First-principles data

## Ni (Fm-3m), solute Cd on the (100) surface, unreconstructed, with the step along [011], on the vicinal (9 -1 1) surface with terraces 11.0 Å wide, one Cd per 7.3 Å of step, with Cd in place of a top-layer Ni atom at the step's foot
PBEsol results
Cd site moment, m(Cd): 0.0 μB